Simulation summary

| compound | symmetry | case | theory | remark | result |
|---|---|---|---|---|---|
| trigonal BiSnCuCo | P3m1, No. 156 | Bi(i)×, 36 atoms/cell | LDA | - | DOS near EF (about ±0.4 eV) 0.636 states/eV per atom |
| orthorhombic Pt8W3Mo | Immm, No. 71 | - | r2SCAN | - | DOS near EF (about ±0.4 eV) 0.705 states/eV per atom; enthalpy of mixing ΔH_mix from the P6/mmm end members MoPt2 and WPt2 -0.674 meV per atom |
| orthorhombic Sc5Sb4Se | Immm, No. 71 | - | MS1 | - | DOS near EF (about ±0.4 eV) 0.272 states/eV per atom |
| tetragonal RhPdCaGe2 | I-4m2, No. 119 | - | mBEEF | - | DOS near EF (about ±0.4 eV) 0.500 states/eV per atom |
| Ag4Al3 | I4mm | Sn substituting for Al (site 3 of 3), 1 in 15 | r2SCAN | - | DOS near EF (about ±0.4 eV) 0.324 states/eV per atom |
| rhombohedral H6Cu3NiO6Cl2 | R-3m, No. 166 | - | r2SCAN | - | DOS near EF (about ±0.4 eV) 0.021 states/eV per atom; spin polarization near EF -34.16 %; maximum local spin moment 1.699 Bohr magnetons |
| monoclinic AlRu2Sc8 | Cm, No. 8 | Y(Sc) (5-fold site), substituted fraction x = 1/24 | OFR2 | doubtful: the average over energy may be far from the value at the Fermi level itself, and can even change the other way | DOS near EF (about ±0.4 eV) 0.813 states/eV per atom |
| monoclinic Sn3Cu8Ag | C2, No. 5 | - | r2SCAN+rVV10+SOC | doubtful | DOS near EF (about ±0.4 eV) 0.240 states/eV per atom |
| cubic Ti4N | Pm-3m, No. 221 | - | optB88-vdW | - | DOS near EF (about ±0.4 eV) 1.016 states/eV per atom |
| tetragonal Ga6NbTi | P4/mmm, No. 123 | V(Nb)×, 32 atoms/cell | TM | - | DOS near EF (about ±0.4 eV) 0.298 states/eV per atom |
| cubic Zn3Hf3N | Fd-3m, No. 227 | Ga(Zn) (12-fold site), substituted fraction x = 1/12 | HISS | - | DOS near EF (about ±0.4 eV) 0.458 states/eV per atom |
| rhombohedral ZrHfCS | R3m, No. 160 | S(i)×, 28 atoms/cell | HISS+SOC | - | DOS near EF (about ±0.4 eV) 0.156 states/eV per atom |
| L21 AlRu2Nb | - | vanadium-for-Nb substitution, substituted fraction x = 1/8 | r2SCAN+rVV10 | - | DOS near EF (about ±0.4 eV) 0.088 states/eV per atom |
| LaPt4 | I4/mmm | - | MS-B86bl | - | DOS near EF (about ±0.4 eV) 1.032 states/eV per atom |
| monoclinic W4TaN5 | Cm, No. 8 | Sb(W) (site 1 of 2), substituted fraction x = 1/12 | optB88-vdW | - | DOS near EF (about ±0.4 eV) 0.242 states/eV per atom |
| orthorhombic Sn3Zn4AuSr2 | C222, No. 21 | Co(Zn) (site 2 of 3), substituted fraction x = 1/12 | r2SCAN+rVV10 | - | DOS near EF (about ±0.4 eV) 0.327 states/eV per atom; spin polarization near EF -4.14 %; total spin magnetic moment of the cell 1.935 Bohr magnetons; maximum local spin moment 1.774 Bohr magnetons |
| B2 CuPd | Pm-3m, No. 221 | - | r2SCAN | - | DOS near EF (about ±0.4 eV) 1.058 states/eV per atom |
| trigonal Zn8IrMg3 | P3m1, No. 156 | Ag(Mg) (next to 4 Mg and 12 Zn), substituted fraction x = 1/9 | HSE06 | - | DOS near EF (about ±0.4 eV) 0.208 states/eV per atom |
| tetragonal Au2RhY | I-4m2, No. 119 | - | TASK | - | DOS near EF (about ±0.4 eV) 0.347 states/eV per atom |
| RhPt2 | I4/mmm | neutral Pt vacancy, 27-atom cell | r2SCAN+D3(BJ) | - | DOS near EF (about ±0.4 eV) 1.437 states/eV per atom |
| GeSi3C3Sn | P3m1 | P substituting for Si (site 2 of 6), 16.7% P | HSEsol | - | DOS near EF (about ±0.4 eV) 0.103 states/eV per atom |
| La2PdCu3Al4 | P-4m2 | Sn substituting for Al (site 1 of 3), 1 in 16 | r2SCAN+SOC | - | DOS near EF (about ±0.4 eV) 0.593 states/eV per atom |
| trigonal WTaSSe3 | P3m1, No. 156 | V(Ta)× (next to 6 Se), 36 atoms/cell | r2SCAN+rVV10 | - | DOS near EF (about ±0.4 eV) 0.305 states/eV per atom |
| HfTiGe | P31m | Ta substituting for Hf, 1 in 9 | r2SCAN | - | DOS near EF (about ±0.4 eV) 0.504 states/eV per atom |